[N12] samarium cobalt germanide (SmCoGe) [No. 129]: magnetic moment = 1.98 μB per atom
[r2SCAN] iron cobalt nickel boride (Fe2CoNiB4) [No. 38], under biaxial strain of -1% in the (010) plane: magnetic moment = 0.24 μB per atom
[SOGGA] TiAl3-type Pd3In [No. 139]: volume per atom = 15.5 Å^3/atom
[PBEsol] barium hafnium oxide (Ba5Hf4O13) [No. 139], uniaxial strain ∥ [001]: -2% (remark: doubtful): hole eff. mass (directional harmonic avg.) = 1.413 m0
[sX-LDA] potassium rubidium uranium oxide (KRbU2O6) [No. 225], uniaxial strain ∥ [111]: +3% (remark: doubtful: the result may have an error that comes from the set-up or the analysis): median of the optical transition energies = 10.30 eV
[HSE06] Hf2OsAl3 [P63/mmc]: softest optical mode frequency at q = 0 (negative if unstable) = 75.80 1/cm
[AK13] Cs2 Mg1 Se3 Si1 Te1 [No. 8]: hole eff. mass (directional harmonic avg.) = 0.995 m0, median of the optical transition energies = 7.182 eV
[rev-vdW-DF2] nitrogen [No. 15], pressure: 4 GPa: hole eff. mass (directional harmonic avg.) = 3.277 m0